amorphous SiO2 with 4.1 OH per nm², tetrakis(dimethylamido)hafnium adsorbed on a full inhibitor layer of butyl(dimethylamino)dimethylsilane (bound by SiMe2(nBu)(NMe2) + H* → SiC6H15* + C2H7N; 2.1 per nm²), 1.45 nm² cell by transition-state theory on HSE06-D3(BJ)//r²SCAN+rVV10 (remark: not checked against measurements; one patch of a glass that a learned potential made; the slab has a lower form; with estimated vibrations) → Ea(molecular desorption, 250 °C) in the Arrhenius rate law 0.80 eV, log10[k_des,mol (s⁻¹)] at 150 °C 9.6, log10[k_des,mol (s⁻¹)] at 250 °C 11.4, log10[k_des,mol (s⁻¹)] at 350 °C 12.6